Simulation summary

a stack of monoclinic HfO2(001) between Ti3AlC(001) electrodes, interface 2; LAK (remark: one small model of the interface; the same calculation in HSE06 failed its lab check); metal–dielectric conduction band offset (CBO) relative to EF: 0.70 eV
amorphous InGaZnO₄ quenched at 270 K/ps, O atom (neighbours Zn at 1.93 Å (which has 4 O), Zn at 1.98 Å (5 O), Ga at 2.07 Å (6 O), In at 2.11 Å (6 O)), defect-free, quenched sample 1; r2SCAN ΔSCF (remark: not checked against measurements; a learned potential made the glass); EB(O 1s) − ⟨EB(O 1s, defect-free film)⟩: 0.56 eV
amorphous TiO₂ with 4.1 OH/nm², H2 adsorbed on a full inhibitor layer of aniline (bound by aniline + OH* → C6H6N* + H2O; 2.7 per nm²), 1.46 nm² cell; optB88-vdW//r2SCAN+rVV10 (remark: r2SCAN+rVV10 missed its lab check on layers' densities and losses; one patch of a glass that a learned potential made); molecular ΔE_ads (negative for binding): -0.19 eV
reactant complex of the gas-phase abstraction Mo(PhEt)2 + OH → Mo(cyclo[C(CHCH3)CHCHCHCHCH])(PhEt) + H2O, doublet; PhEt: ethylbenzene; ωB97X-D3(BJ); molar entropy at 298 K and 1 bar referenced to the isolated reactants: -134.0 J/(mol K); r_H–O (extra reactant–reactant bond): 1.80 Å; net Hirshfeld charge on the first reactant moiety: 0.49 e; integrated spin density on the atoms of reactant 1: 1.00
HexSH adsorbed on amorphous Al2O3 with 7.2 OH per nm², coverage 0.45 per nm², intact; r2SCAN+rVV10 (remark: one small patch, and a learned potential made the glass; the surface is metastable, as it has a lower form); net QTAIM charge of the adsorbate: 0.03 e; adsorbate-induced shift of the vacuum level: -0.33 eV
the gas-phase abstraction MoF6 + CH3 → MoF5 + CH3F; ωB97X-D3(BJ); S(products) − S(reactants) at 298 K and 1 bar: 40.7 J/(mol K); zero-point energy difference (products minus reactants): 16.4 kJ/mol
α-cristobalite SiO₂(101) surface with a single-silanol density of 4.9 nm⁻², HfCl4 adsorbed, 1.63 nm² cell; rev-vdW-DF2//r2SCAN+rVV10 (remark: not checked against measurements); molecular ΔE_ads (negative for binding): -0.92 eV
gas-phase dissociation ZrF4(SMe2) → ZrF3(SMe2) + F; ωB97M-V//ωB97X-D3(BJ) (remark: not checked against measurements); D_0: 6.74 eV